Simulation summary

At the r²SCAN level, a Ga atom (bonded to 4 O; 2.91 Å from the defect) at an O vacancy (charge 0; the missing O was bonded to 2 In and 1 Ga; nearest metals In at 1.7 Å, In at 1.8 Å, Ga at 2.2 Å, Ga at 2.9 Å and In at 3.4 Å) in a-InGaZnO4 at a low density of 5.24 g/cm³ (remark: not checked against measurements; a learned potential made the glass; with the core hole its sign may differ) shows an initial-state Ga 1s core-level binding energy shift relative to the Ga average in the defect-free film of 0.13 eV and an initial-state Ga 1s core-level binding energy shift relative to the same atom in the defect-free structure of -0.40 eV.